{"compound": "Ca2Al3Si", "space_group": "R-3m", "method": "DFT-r2SCAN", "density [g/cc]": 2.60, "E_hull (compound itself excluded from the hull) [meV atom⁻¹]": 33, "atomisation energy per atom [eV per atom]": 3.64, "Fermi-level density of states [per eV per atom]": 0.38}